Calculated properties

formula	symmetry	case	functional	remark	E_surf [J/m2]	experiment
α-LiAlO₂(112̄0) surface	R3̄m	4.2 Å film	rigid-ion Morse (force field)	-	2.70	-
PtNiZn₂(1 1 0) surface	Pmmm	10.7 Å film	PET-OMat-S (machine-learned potential)	-	1.28	-
InGa₂N₃(1 0 0) surface	Cmc2₁	5.0 Å film	PET-OMat-S (machine-learned potential)	-	1.56	-
α-Fe(0 0 1) surface	-	7.0 Å film	MEAM (force field)	-	2.51	Fe (δ, Im-3m): mean surface energy 1.91 J/m² (at melting point, in argon, zero creep)
NiAs-type TiS(101̄0) surface	-	5.5 Å film	LDA	-	1.34	-
L11 CoPt	R-3m	(11-20) surface, 5.3 Å film	SevenNet-0 (machine-learned potential)	-	2.28	-
TiSnO₄(1 0 0) surface	I4̄m2	7.7 Å film	PBEsol	-	0.74	-
Fe₂PtCo(1 1 0) surface	Pmmm	8.5 Å film	PBEsol	-	2.18	-
CoNiSi4	P4/mmm	(101) surface, 9.2 Å film	PBE	doubtful: it includes the strain energy of another functional's geometry	1.29	-
Lu₂O₃(0001) surface	P3̄m1	5.6 Å film	PBE+D3	doubtful: it includes the strain energy of another functional's geometry	0.88	-
rock-salt RbCl	Fm-3m	(001) surface, 10.0 Å film	r2SCAN	-	0.13	-
Al₂O₃(112̄0) surface	R3̄	4.8 Å film	PBEsol	-	1.62	Al2O3 (phase not stated): mean surface energy 0.905 J/m² (polycrystal)
Ga3AsSb2	Imm2	(100) surface, 8.6 Å film	r2SCAN	doubtful: it includes the strain energy of another functional's geometry	0.57	-
Cd₃Zn₃TeS₂Se₃(101̄0) surface	P31m	18.9 Å film	PBE	-	0.25	-
RhCuAl2	P4/mmm	(110) surface, 4.2 Å film	PBEsol	-	1.64	-
Cd₂Zn₃S₅(112̄0) surface	R3m	3.9 Å film	PBE+D3(BJ)	doubtful: it includes the strain energy of another functional's geometry	0.48	-
Sr₂MgH₆(101̄0) surface	P3̄m1	18.7 Å film	PET-OMAD-S (machine-learned potential)	-	0.69	-
ilmenite-type ZnSnO3	R-3	(0001) surface, 18.7 Å film	PBE+D3	doubtful: it includes the strain energy of another functional's geometry	0.98	-
FeCoNi(1 0 0) surface	C2/m	5.9 Å film	MACE-MPA-0 (machine-learned potential)	-	1.89	-
Ni₃Al₄(0 0 1) surface	C2/m	4.6 Å film	MEAM (force field)	-	1.19	-
RuNiSi₂(0 0 1) surface	P2₁	9.1 Å film	PBEsol	-	2.14	-
WSiC2	P3m1	(11-20) surface, 4.6 Å film	PET-OMat-S (machine-learned potential)	-	1.87	-
β-SbO₂(0 0 1) surface	-	9.1 Å film	WC	doubtful: it includes the strain energy of another functional's geometry	1.47	-
Co	Fm-3m	(110) surface, 6.1 Å film	EAM (force field)	-	2.68	Co (Fm-3m): mean surface energy 1.95 J/m² (solid-vapour, near melting point)
Cs2GeCS	P-6m2	(11-20) surface, 5.3 Å film	PBEsol	-	-0.36	-
AuAg(112̄0) surface	P6̄m2	8.7 Å film	PBE	-	0.88	-
Ni2GeSi	P21/m	(010) surface, 6.8 Å film	PBE	doubtful: it includes the strain energy of another functional's geometry	1.61	-
W₂Mo(1 1 0) surface	Cmme	6.4 Å film	PET-MAD-S 1.6 (machine-learned potential)	-	3.64	-
CrB-type CaSi(0 0 1) surface	-	3.9 Å film	r2SCAN	doubtful: it includes the strain energy of another functional's geometry	0.91	-
CuPt-ordered GaAlAs₂(112̄0) surface	R3m	6.1 Å film	WC	doubtful: it includes the strain energy of another functional's geometry	0.82	-
NbTaC₂(1 1 0) surface	P4/mmm	9.0 Å film	PBE	-	1.51	-
Mo3CrN4	P-3m1	(10-10) surface, 7.3 Å film	SevenNet-l3i5 (machine-learned potential)	-	1.91	-